r²SCAN+rVV10 gives a ferroelectric o-phase (Pca21) Hf0.5Zr0.5O2 (001) layer between two grounded Mo (110) contacts (8 cation planes thick, ordered alloy, bcc Mo strained to fit the film, abrupt single-domain model, polarization counted from cubic fluorite, with Pt in place of the metal of the electrode's first plane at its top interface, polarized away from the top interface, planes counted from the interface that the polarization points away from) (remark: not checked against measurements; an electrode reconstructed) a layer-projected DOS at the Fermi energy, cation layer 7 of 0.0075 per eV per cation and a layer-projected DOS at the Fermi energy, cation layer 8 of 0.16 per eV per cation.

DFT-HSE06 predicts that Ba at the Si position (Ba_Si) in zirconium orthosilicate (space group I4_1/amd) has a most positive thermodynamically stable charge state of 3 e and a lowest charge state that is stable of -2 e.

r²SCAN on HSE06 geometries predicts that B on C's site next to N on C's site in 3C-SiC (space group F-43m) (3C polytype, charge +1, spin 1/2, about Cs symmetry, nucleus: Si with 3 C at 1.89 Å and 1 B at 1.94 Å, 1.94 Å from the atom with the most spin) (remark: the isotropic part lacks core polarization) has a ²⁹Si Fermi contact term of 19.9 MHz and a ²⁹Si anisotropic HFCC A_aniso (A∥ = A_iso + 2A_aniso) of 0.64 MHz.

transition-state theory on RPBE gives a single Ru atom adsorbed at a close-packed step of Ni(100) (remark: the same calculation in r2SCAN+rVV10 missed its lab check on barriers; the adatom is metastable, as it's lower once it enters or rearranges the surface) a terrace hopping rate per path at 25 °C of 0.0069 s⁻¹, a terrace hopping rate per path at 100 °C of 6.0 s⁻¹, a terrace hopping rate per path at 250 °C of 13000 s⁻¹ and a terrace hopping rate per path at 400 °C of 970000 s⁻¹.

DFT-HSE06 predicts that O_i near the SiO2/Si3N4 interface (1.5 Å from interface 2 in a-Si3N4, bonded to 3 Si for q = +2 and to 2 Si for q = -2) (remark: one site in one model; the defect moves or rebonds away from this site) has a net spin magnetic moment in charge state +1 of 1 μB, a distance from the O atom to its nearest bonded neighbor, Si, in the +1 charge state of 1.700 Å, an IAO partial charge on O (charge state +1) of -0.81 e and a highest Hirshfeld atomic spin density, on N, q = +1 of 0.42 μB.

DD-PBE0 on HSE06 geometries gives Co on La's site in hexagonal La2O3 (space group P-3m1) (charge -1, spin 3/2, about C3v symmetry) a total spin population on the Co atoms of 2.72 electrons, a total spin population on the La atoms of 0.02 electrons and a total spin population on the O atoms of 0.26 electrons.

rev-vdW-DF2 gives CH3CH2CH2_ad → CH3CHCH2_ad + H_ad on the (010) facet of ScSi terminated by both Sc and Si (axis lengths c < a < b) (remark: not checked against measurements) a reaction energy with each species adsorbed separately of 0.46 eV.

BEEF-vdW on rescaled rev-vdW-DF2 geometries predicts that outward diffusion of B at the W(100) surface (1.2 B atoms/nm², from its most stable site 2.15 to 4.3 Å deep to that up to 2.15 Å deep) (remark: not checked against measurements; a lower route may have been missed) has an energy barrier for the entire pathway, neglecting zero-point vibrational energy of 1.82 eV.

DFT-r2SCAN gives an O atom (bonded to 1 In, 1 Ga and 2 Zn; 3.72 Å from the defect) at an O vacancy with one H 2.7 Å away (charge -1; as H on metal; the missing O was bonded to 2 In and 2 Zn; the metals nearest to the vacant site are In at 1.7 Å, Zn at 1.9 Å, In at 2.0 Å, Zn at 2.7 Å and Ga at 3.6 Å) in amorphous In-Ga-Zn oxide (In:Ga:Zn = 5:1:6) (remark: not checked against measurements; a learned potential made the glass; it may ionize in a larger cell; metals trap two of the electrons, and in HSE06 such forms are almost never as stable as charge +1; without the cell's charged background, about 0.2 eV higher per unit of positive charge; with the core hole its sign may differ) an O 1s binding energy shift without final-state effects, relative to the O average in the defect-free film of 0.19 eV and a change in the atom's initial-state O 1s binding energy on introducing the defect of 0.19 eV.

HSE06-D3(BJ) on r²SCAN+rVV10 geometries predicts that the MgCl2 (top)/PtS2 (bottom) bilayer with antiparallel alignment and AbC BaC stacking (stacking listed bottom to top, anions in uppercase, layers strained to a common in-plane lattice constant) (remark: not checked against measurements; sensitive to the layer spacing, which this method didn't relax) has an energy referenced to the AbC AcB stacking order of 3.68 meV per unit cell.

RPBE//rev-vdW-DF2 gives SiHCl2 on Si-terminated NiSi2(111) with a preadsorbed PF3 density of 1.7 × 10¹⁴ cm⁻² (surface cell area 1.15 nm²) (remark: the same calculation in rev-vdW-DF2 missed its lab check on clean surfaces; an adsorbed state may be short-lived) a ΔEf (vs. HCl(g), SiH4(g), H2(g)) of -1.77 eV and a change in adsorption energy relative to the clean surface (positive = weaker binding) of -0.12 eV.

B3LYP-D4/C-PCM gives Sc(OH)2(H2O)-NHSc(OH)2(H2O) (solvent: water) (before the bond indicated by the dash is attacked) a Sc(central)–N(leaving) bond length of 2.185 Å.

LAK on r²SCAN geometries gives the F-43m AlP host with carbon incorporated at 3.12% of the phosphorus lattice positions (7.6×10²⁰ cm⁻³) (regularly spaced neutral dopants, constrained to the pristine r2SCAN cell, no SO coupling) (remark: the same calculation in HSE06 missed its lab check) an optical effective mass m*_opt (undoped host, rigid bands, same hole concentration) of 0.671 m0 and an unscreened free-carrier plasma energy from rigid emptying of the undoped host's valence bands to the same hole concentration of 1.25 eV.

ωB97X-D3(BJ) gives the homogeneous gas-phase protolytic reaction between In(CH3)2I and HI producing In(CH3)I2 and CH4 an entropy of the singlet transition state relative to the separated reactants at 298 K and 1 bar of -141.5 J/(mol K) and a ZPE(TS) − ΣZPE(isolated reactants) for the singlet path of -0.4 kJ mol⁻¹.

DFT-HSE06 predicts that the Ta-O pair (Ta_Hf–O_i) in HZO (space group Pc) (polar orthorhombic phase, Hf and Zr in alternate (001) planes, charge -2, spin 1/2, about C1 symmetry, nucleus: Zr with 7 O at 2.03 to 2.30 Å, 3.42 Å from the atom with the most spin) (remark: hardly checked against measurements for such a metal; the isotropic part is numerically unsure by about 3 MHz; the isotropic part lacks core polarization) has a ⁹¹Zr isotropic hyperfine coupling constant of -3.44 MHz.

DFT-r2SCAN predicts that a Zn atom (bonded to 4 O; 3.91 Å from the defect) at an O vacancy holding one H (charge +1; as H on metal; the missing O was bonded to 4 Zn; nearest metals Zn at 1.6 Å, Zn at 2.0 Å, Zn at 2.1 Å, Zn at 2.9 Å and Zn at 3.5 Å) in amorphous Ga-Zn oxide (Ga:Zn = 1:5) (remark: such values missed their lab check; a learned potential made the glass; the sign means little, as η is near 1) has a nuclear quadrupole coupling constant C_Q of ⁶⁷Zn of -20.3 MHz and a η (EFG) of 0.95.

DD-RSH-CAM gives Bi at the Zn position (Bi_Zn) in zinc blende ZnSe (remark: a lower state may be missing) an emission FWHM at room temperature for hole capture in charge state 0 of 0.40 eV.

ωB97M-V/C-PCM//B3LYP-D4 predicts that the transformation of H2O plus GeF2(OH)(SiH3) into GeF2(OH)2 plus SiH4 under aqueous conditions (1 M undissociated species in pure water, implicit solvent only) (remark: checked against only a few measurements) has a reaction free energy at 25 °C of -11.2 kJ mol⁻¹.

HSE06 on r²SCAN geometries gives an O atom (bonded to 3 Ga; 2.82 Å from the defect) at interstitial H (charge +1; as a hydroxyl; nearest metals Ga at 2.4 Å, Ga at 2.7 Å, Ga at 3.1 Å, Ga at 3.3 Å and Ga at 3.3 Å) in amorphous Ga2O3 (remark: such values missed their lab check; a learned potential made the glass) a C_Q(¹⁷O) of 6.44 MHz.

rev-vdW-DF2 gives the transition state for diffusion of B into the Si/Ti-terminated TiSi(210) surface (axes b < c < a, 1.0 B atoms/nm², between its most stable site on the surface and that up to 2.15 Å deep) (remark: the saddle leads to a state with a displaced host atom) a frequency ν of the softer of the two B vibrations perpendicular to the diffusion path, host held fixed of 328 cm^-1 and an upper transverse-mode frequency of boron in the rigid-lattice approximation of 681 cm^-1.

rev-vdW-DF2 predicts that an atomic Cl adsorbate on the Si termination of NbSi2(10-12) after preadsorption of F to an areal density of 16.3 atoms/nm² (surface cell area 1.53 nm²) (remark: the surface itself rearranges; the layer has a lower arrangement that the search missed; may include a further rebuilding of the surface) has an adsorbate net charge from Bader charge analysis of -0.67 e, a work function shift upon adsorption of 0.02 eV and a largest harmonic frequency of the adsorbed species of 352 cm^-1.

HSE06 on r²SCAN+rVV10 geometries gives monoclinic (P21/c) Hf0.5Zr0.5O2 with Pr on 18.8% of the cation sites and compensating vacancies on 4.69% of the O sites (stress-free, one quasi-random Hf13Zr13Pr6O61 cell) (remark: not checked against measurements; the monoclinic phase is strongly distorted; 4f levels left out) a theoretical E_gap (counting any defect levels) of 5.2 eV.

r²SCAN with a full core hole gives an O atom (of a hydroxyl; neighbours Ga at 1.83 Å (which has 4 O), Zn at 1.92 Å (4 O); H at 0.981 Å; 0.98 Å from the defect) at interstitial H (charge +1; as a hydroxyl; nearest metals Ga at 2.4 Å, Zn at 2.6 Å, Ga at 2.7 Å, Ga at 2.9 Å and Zn at 3.0 Å) in amorphous In-Ga-Zn oxide (In:Ga:Zn = 1:3:2) (remark: such values missed their lab check; a learned potential made the glass) a chemical shift of the O K absorption edge onset vs. the same atom with the defect absent of 2.09 eV and a centre-of-gravity shift of the O K-edge absorption spectrum with respect to the same atom in the defect-free cell of 1.06 eV.

harmonic transition-state theory on optB88-vdW//rev-vdW-DF2 gives the reaction Co(CO)3(NO)* → Co(CO)3* + NO* on Co/Si-terminated CoSi(100) precovered with 4.3 I per nm² (1.17 nm² cell) (remark: the same calculation in rev-vdW-DF2 missed its lab check on clean surfaces' barriers; any barrier to entering the layer is left out; may be too fast, as any rise to the separated fragments isn't counted) a log10 of the probability of reaction per impinging gas molecule at 300 °C, provided the layer does not block it of 0.0.